DFT results

[HSE] elemental silicon-I, substitutional cobalt dopant (Co_Si), charge 0, spin 1/2, about C3v symmetry, nucleus: Si with 4 Si at 2.35 to 2.38 Å, 3.81 Å from the atom with the most spin, mean of 6 alike (remark: not fully relaxed; may be spin-contaminated; the isotropic part lacks core polarization): ²⁹Si Fermi contact term = 1.37 MHz, axial spin-dipolar term b of the ²⁹Si A-tensor (A∥ = a_iso + 2b) = 2.81 MHz
[r²SCAN on HSE06 geometries] β-Si3N4 (P63/m), Mg on Si's site, charge -1, spin 1/2, about Cs symmetry, nucleus: Si with 4 N at 1.73 Å, 4.17 Å from the atom with the most spin, mean of 2 alike (remark: the isotropic part lacks core polarization): ²⁹Si Fermi contact term = 1.24 MHz, axial spin-dipolar term b of the ²⁹Si A-tensor (A∥ = a_iso + 2b) = -0.20 MHz
[DD-PBE0 on HSE06 geometries] low quartz (silicon(IV) oxide), pair made of a phosphorus-for-silicon substitution and a boron-for-silicon substitution (P_Si–B_Si), charge -1, spin 1/2, about C1 symmetry, nucleus: Si with 4 O at 1.60 to 1.63 Å, 3.13 Å from the atom with the most spin (remark: this charge is never the stable one; the isotropic part lacks core polarization): ²⁹Si Fermi contact term = -8.40 MHz, axial spin-dipolar term b of the ²⁹Si A-tensor (A∥ = a_iso + 2b) = -2.16 MHz
[DD-PBE0 on HSE06 geometries] zincblende SiGe, pair made of hydrogen in an interstitial position and a boron-for-germanium substitution (Hᵢ–B_Ge), an ordered alloy, charge -1, spin 1/2, about C3v symmetry, nucleus: Si with 4 Ge at 2.39 to 2.41 Å, 3.71 Å from the atom with the most spin, mean of 3 alike (remark: this charge is never the stable one; probably depends on the cell's size; the isotropic part lacks core polarization): ²⁹Si Fermi contact term = -30.4 MHz, axial spin-dipolar term b of the ²⁹Si A-tensor (A∥ = a_iso + 2b) = -1.07 MHz
[r²SCAN on HSE06 geometries] Si2N2O (Cmc21), vacancy of Si, charge -1, spin 1/2, about C1 symmetry, nucleus: Si with 1 O at 1.63 Å and 3 N at 1.71 to 1.74 Å, 1.71 Å from the atom with the most spin, the higher in isotropic coupling's size of 2 such (remark: this charge is never the stable one; the isotropic part lacks core polarization): ²⁹Si Fermi contact term = 32.4 MHz, axial spin-dipolar term b of the ²⁹Si A-tensor (A∥ = a_iso + 2b) = -0.75 MHz
[DD-PBE0 on HSE06 geometries] 4H-carborundum, pair made of hydrogen in an interstitial position and a boron-for-carbon substitution (Hᵢ–B_C), 4H polytype, charge -1, spin 1/2, on the quasi-cubic site of C, about Cs symmetry, nucleus: Si with 3 C at 1.89 to 1.91 Å and 1 B at 1.93 Å, 2.9 Å from the atom with the most spin, mean of 2 alike (remark: this charge is never the stable one; the isotropic part lacks core polarization): ²⁹Si Fermi contact term = -14.6 MHz, axial spin-dipolar term b of the ²⁹Si A-tensor (A∥ = a_iso + 2b) = -4.19 MHz
[DD-PBE0 on HSE06 geometries] indium gallium zinc oxide (#10), pair made of a silicon-for-gallium substitution and a nitrogen-for-oxygen substitution (Si_Ga–N_O), Ga and Zn ordered in rows, charge +1, spin 1/2, on the O site with 2 Ga and 2 Zn at a mean 2.03 Å, about C1 symmetry, nucleus: Si with 3 O at 1.64 to 1.69 Å and 1 N at 1.76 Å, part of the defect, 1.76 Å from the atom with the most spin (remark: the isotropic part lacks core polarization): ²⁹Si Fermi contact term = 35.1 MHz, axial spin-dipolar term b of the ²⁹Si A-tensor (A∥ = a_iso + 2b) = -0.53 MHz
[PBEsol on HSE06 geometries] zircon-type hafnium(IV) silicate, fluorine-for-oxygen substitution (F_O), charge 0, spin 1/2, about Cs symmetry, nucleus: Si with 3 O at 1.61 to 1.62 Å and 1 Si at 2.66 Å, with the most spin (remark: this charge is never the stable one; the isotropic part lacks core polarization): ²⁹Si Fermi contact term = -770 MHz, axial spin-dipolar term b of the ²⁹Si A-tensor (A∥ = a_iso + 2b) = -43.9 MHz